Computed values

crystal, space group, system, method, remark, result
H-covered Si(001)-2×1, -, "band of the symmetric B-H stretch of BH2 bonded to Ge and Si (one mode per cell) at the reacting site after the step BH3(g) + H* → BH2* + H2(g) (at a surface Ge atom next to Si), 2.4 nm² cell", r2SCAN+rVV10, the product may have lower forms, average bond length for the stretching mode 1.196 Å; bond-parallel Cartesian force constant k_∥ between the two bonded atoms 21.7 eV/Å²
NiSi, Pnma, "Cu migration by the vacancy mechanism, on Si's site, paired with a vacancy of Si, axes b < a < c", PBEsol on r2SCAN geometries, not checked against measurements; activation energies built on it missed their lab check, "migration energy along [010] 1.17 eV; upper limit on the migration energy for diffusion in all three dimensions 1.62 eV; highest saddle-point energy for solute jumps, relative to the most stable solute–vacancy pair 0.62 eV"
Zn solutes at the symmetric Σ11 (113)[1-10] tilt boundary in fcc Ir, -, "substituting for Ir, 1.17 solute atoms per nm²", PBEsol + Landauer transport, the same calculation in r2SCAN missed its lab check on pure metals' clean boundaries; may not be converged, solute-induced increase in specific grain boundary resistance 0.073 fΩ m²; specific resistance 0.351 fΩ m²; average reflection probability R 41.9 %; area-normalized Landauer conductance 1.192 ×10¹⁵ S/m²
pre-reactive complex for the protonolysis reaction PtCl2(CO)2 + HCOOH → Pt(HCOO)Cl(CO)2 + HCl in the gas phase, -, singlet, r2SCAN-D4//ωB97X-D3(BJ), not checked against measurements, ΔH_298 with respect to the isolated reactants -34.8 kJ mol⁻¹
electron-induced heterolytic dissociation CF3CF2CH3 → C2F5⁻ + CH3⁺ in the gas phase, -, "parent molecule: 1,1,1,2,2-pentafluoropropane", CCSD(T)//ωB97X-D3(BJ), not checked against measurements, 0 K thermochemical limit for the reaction 12.16 eV
BaRh2B2, I4/mmm, r2SCAN structure, LAK, -, "specific Sharvin conductance, (001) plane 0.180 ×10¹⁵ S/m²; specific Sharvin conductance, (100) plane 0.282 ×10¹⁵ S/m²; specific Sharvin conductance, (110) plane 0.309 ×10¹⁵ S/m²; specific Sharvin conductance, (101) plane 0.277 ×10¹⁵ S/m²; specific Sharvin conductance, (111) plane 0.305 ×10¹⁵ S/m²"
4H-SiC, -, "point defect Cl_C, on the hexagonal site of C, net spin 1 μB at charge 0 and 0 μB at charge -1", DD-r2SCAN, such values missed their lab check, "vertical photoionisation energy for electron release from charge state -1 1.10 eV; vertical photoluminescence energy for hole capture at charge -1 2.40 eV; vertical optical ionization energy, hole to the valence band, initial charge state 0 3.48 eV"
reaction Ru(acac)3(g) + SiCl4(g) + 25/2 H2(g) → RuSi(s) + 15/2 C2H4(g) + 4 HCl(g) + 6 H2O(g), -, acac: acetylacetonate, ωB97M(2) with measured sublimation enthalpies and rev-vdW-DF2's formation energy of the solid, the same calculation in ωB97M-V missed its lab check, ΔH_rxn(298 K) 2.16 eV